DFT results

We ran HISS on a single O₂ molecule in an interstitial position in amorphous Ga₂O₃ (remark: a learned potential made the glass; not checked against measurements; only 4 of 8 sites gave a value; it may sooner change its charge at most sites; a lower hop is often missed; one hop doesn't show how mobile it is; the sites that gave a value needn't be typical) and found that its standard deviation over sites beside voids of the lowest single-hop barrier (charge 0, O2 moves to another place) is 0.80 eV.
When an interstitial N2 molecule in amorphous Ga-Zn oxide (Ga:Zn = 1:5) is calculated with DFT-r2SCAN (remark: a learned potential made the glass; not checked against measurements; a lower hop is often missed; one hop doesn't show how mobile it is), the standard deviation over sites beside voids of the lowest single-hop barrier (charge 0, N2 moves to another place) is 0.51 eV.
We ran DD-PBE0 on an interstitial N2 molecule in amorphous In-Ga-Zn oxide (In:Ga:Zn = 3:1:2) (remark: a learned potential made the glass; not checked against measurements; a lower hop is often missed; one hop doesn't show how mobile it is) and found that its standard deviation over sites beside voids of the lowest single-hop barrier (charge 0, N2 moves to another place) is 0.86 eV.
We ran DFT-r2SCAN on the molecular N₂ interstitial defect in amorphous GaZnO (Ga/Zn = 5/1) (remark: a learned potential made the glass; not checked against measurements; a lower hop is often missed; one hop doesn't show how mobile it is) and found that its standard deviation over sites beside voids of the lowest single-hop barrier (charge 0, N2 moves to another place) is 0.89 eV.
When an interstitial N2 molecule in amorphous In-Ga oxide (In:Ga = 1:5) is calculated with DFT-r2SCAN (remark: a learned potential made the glass; not checked against measurements; a lower hop is often missed; one hop doesn't show how mobile it is), the standard deviation over sites beside voids of the lowest single-hop barrier (charge 0, N2 moves to another place) is 0.77 eV.